{"compound": "regular Si atom (as a self-trapping site) near the interface of amorphous HfO2 on amorphous SiO2", "system": "at a depth of 2.2 Å in amorphous SiO2 from interface 1, 4-fold coordinated by O", "method": "r2SCAN", "remark": "one site in one model; shallow levels aren't counted; a charge that is stable in HSE06 wasn't tried in r2SCAN", "stable charge across the gap of amorphous HfO2 [e]": 0.00}